{"compound": "GdF3", "space_group": "P63/mmc", "method": "GGA-PBEsol", "crystal density [g/cc]": 7.456, "average nearest-neighbor distance [Å]": 2.296, "cell parameter a [Å]": 3.962, "cell parameter along the c axis [Å]": 7.018, "mean bond length between the Gd site and its 11 nearest neighbours [Å]": 2.453, "expt.": "GdF3 (Pnma): density 7.047 g/cm³"}
{"compound": "CoLi7", "space_group": "Fm-3m", "method": "PET-OMat-S (machine-learned potential)", "remark": "not the ground state", "polycrystalline longitudinal sound velocity [km s⁻¹]": 4.349, "aggregate shear-wave velocity V_S [km s⁻¹]": 2.232, "elastic Debye temperature θ_D [K]": 294.3}